Calculated properties

formula & case & theory & remark & surface stress f$_{xx}$ (x along the 5.09 Å cell edge, tensile > 0) [N/m] & surface stress τ transverse to the 5.09 Å unit-cell edge (τ > 0 tensile) [N/m] & absolute value of the shear surface stress τ$_{xy}$ with x parallel to the 5.09 Å lattice vector [N/m] \\
\hline
a free-standing (011) film of 8 cation layers cut from monoclinic (P21/c) HfO2 & bare & r²SCAN+rVV10 & not checked against measurements & -1.69 & 2.08 & 0.31 \\